Simulation summary

compound; space group; case; method; result
cubic platinum silicide; #216; -; DFT-PBE; "DOS near EF (about ±0.2 eV) 0.412 states/eV per atom; average electron speed at the Fermi level 9.462 10⁵ m/s; shear modulus (VRH average) 3.13 GPa; Hill-averaged Young's modulus 9.31 GPa; ΔE relative to Pnma 261.6 meV per atom"
orthorhombic Ti2SiGeO8; #44; (001)-plane biaxial strain: -3%; DFT (LDA); theoretical lowest direct bandgap 1.441 eV